Compound	Case	Theory	Remark	Ag–As nearest-neighbour bond length for charge 0 [Å]	Distance of the Ag atom from the lattice site, charge 0 [Å]	Ag–As nearest-neighbour bond length for charge -1 [Å]	Distance of the Ag atom from the lattice site, charge -1 [Å]
InAs	Ag on the In site	DD-RSH-CAM	this charge state isn't settled	2.54	0.06	2.54	0.04